Calculated properties

formula  symmetry  case  theory  remark  result
AgIn<sub>3</sub>As<sub>2</sub>Te<sub>2</sub>  P-4m2, tetragonal  temperature: 300  Boltzmann equation in PET-MAD, on a structure that the potential relaxed and DFT didn't  without scattering by electrons  MLIP-BTE κ<sub>l</sub> ∥ b at 300 K 2.95 W/mK; c-axis lattice thermal conductivity at 300 K from the Boltzmann transport equation with a machine-learned potential 1.97 W/mK
In<sub>2</sub>SnTe (indium tin telluride)  I-42d, tetragonal  temperature: 300, grain: 20  Boltzmann equation in PET-MAD, on a structure that the potential relaxed and DFT didn't  without scattering by electrons  MLIP-BTE κ<sub>l</sub> ∥ b at 300 K 5.47 W/mK; c-axis lattice thermal conductivity at 300 K from the Boltzmann transport equation with a machine-learned potential 5.44 W/mK; direction-averaged κ<sub>L</sub> for 20 nm grains at 300 K from the phonon BTE with an MLIP 1.26 W/mK
Gd<sub>3</sub>ScO<sub>6</sub> (gadolinium scandium oxide)  Ia-3, cubic  temperature: 300  Boltzmann equation in PET-OMat, on a structure that the potential relaxed and DFT didn't  without scattering by spins  MLIP-BTE κ<sub>l</sub> ∥ b at 300 K 5.11 W/mK; c-axis lattice thermal conductivity at 300 K from the Boltzmann transport equation with a machine-learned potential 5.11 W/mK
alpha-cupric iodate  -  temperature: 300  Boltzmann equation in PET-OMat, on a structure that the potential relaxed and DFT didn't  without scattering by spins  MLIP-BTE κ<sub>l</sub> ∥ b at 300 K 0.96 W/mK; c-axis lattice thermal conductivity at 300 K from the Boltzmann transport equation with a machine-learned potential 1.28 W/mK
In<sub>3</sub>CrO<sub>6</sub> (indium chromium oxide)  R-3, rhombohedral  temperature: 300  Boltzmann equation in PET-OMat, on a structure that the potential relaxed and DFT didn't  without scattering by spins  MLIP-BTE κ<sub>l</sub> ∥ b at 300 K 11.86 W/mK; c-axis lattice thermal conductivity at 300 K from the Boltzmann transport equation with a machine-learned potential 9.53 W/mK
BaSr<sub>2</sub>Y<sub>2</sub>Cu<sub>2</sub>PtO<sub>10</sub>  Cm, monoclinic  temperature: 300  Boltzmann equation in PET-OMat, on a structure that the potential relaxed and DFT didn't  without scattering by spins  MLIP-BTE κ<sub>l</sub> ∥ b at 300 K 1.46 W/mK; c-axis lattice thermal conductivity at 300 K from the Boltzmann transport equation with a machine-learned potential 1.61 W/mK
AgCdInPo3  Cm  temperature: 300  Boltzmann equation in PET-MAD, on a structure that the potential relaxed and DFT didn't  without scattering by electrons; metallic, and in good metals electrons carry most of the heat; the lattice part leaves out scattering by electrons, so may be too high  MLIP-BTE κ<sub>l</sub> ∥ b at 300 K 1.80 W/mK; c-axis lattice thermal conductivity at 300 K from the Boltzmann transport equation with a machine-learned potential 1.74 W/mK
Cr3(PO4)2  P21/c  temperature: 300  Boltzmann equation in PET-OMat, on a structure that the potential relaxed and DFT didn't  without scattering by spins  MLIP-BTE κ<sub>l</sub> ∥ b at 300 K 4.17 W/mK; c-axis lattice thermal conductivity at 300 K from the Boltzmann transport equation with a machine-learned potential 5.52 W/mK